Formula; Symmetry; Case; Method; Maximum first-shell Mn–neighbour separation r_max [Å]; Perpendicular strain ε⊥ along the (010) normal [%]
orthorhombic MnPt₅ intermetallic; Cmmm; biaxially strained by +2% in the (010) plane; r²SCAN; 2.820; -2.455